First-principles data

We ran r2SCAN+rVV10//rev-vdW-DF2 on N2O adsorbed on Ru(0001) precovered with 1.3 hfac per nm² (1.59 nm² cell, hfac: hexafluoroacetylacetonate) (remark: the same calculation in rev-vdW-DF2 missed its lab check on clean surfaces; an adsorbed state may be short-lived; the clean surface's cell may differ in width) and found that its adsorption energy penalty vs. the clean surface (positive = weaker binding) is 0.05 eV.
We ran rev-vdW-DF2 on O-precovered Rh(111) (9.9 O per nm²) with adsorbed Rh(CH2CHCH)(CO)2 (slab cell with a surface area of 1.01 nm²) (remark: this method missed its lab check on clean surfaces; the layer rearranges into a higher form than its reference, and a lower one may exist; the search may have missed a lower arrangement of the layer; it binds differently on the clean surface) and found that its adsorption energy penalty vs. the clean surface (positive = weaker binding) is 2.51 eV.
When B-precovered Mo(110) (23.2 B per nm²) with adsorbed MoF6 (slab cell with a surface area of 1.12 nm²) is calculated with r2SCAN+rVV10//rev-vdW-DF2 (remark: the same calculation in rev-vdW-DF2 missed its lab check on clean surfaces; it binds differently on the clean surface), the adsorption energy penalty vs. the clean surface (positive = weaker binding) is 2.94 eV.
We ran optB88-vdW//rev-vdW-DF2 on C2H4 adsorbed on the mixed aluminum/nickel-terminated (110) face of NiAl already covered with 6.4 Al(CH3) species per square nanometer (slab cell with a surface area of 0.94 nm²) (remark: the same calculation in rev-vdW-DF2 missed its lab check on clean surfaces; it binds differently on the clean surface) and found that its adsorption energy penalty vs. the clean surface (positive = weaker binding) is 0.23 eV.
When Mo(N(CH3)2)2 adsorbed on Si-terminated tetragonal MoSi2(112) precovered with 14.5 Si per nm² (slab cell with a surface area of 1.65 nm²) is calculated with optB88-vdW//rev-vdW-DF2 (remark: the same calculation in rev-vdW-DF2 missed its lab check on clean surfaces; the surface itself rearranges; the search may have missed a lower arrangement of the layer; the clean surface's cell may differ in width), the adsorption energy penalty vs. the clean surface (positive = weaker binding) is 1.42 eV.
We ran rev-vdW-DF2 on atomic oxygen adsorbed on iridium (111) with oxygen preadsorbed at 7.4 atoms/nm² (slab cell with a surface area of 1.61 nm²) (remark: this method missed its lab check on clean surfaces; the clean surface's cell may differ in width) and found that its adsorption energy penalty vs. the clean surface (positive = weaker binding) is 0.70 eV.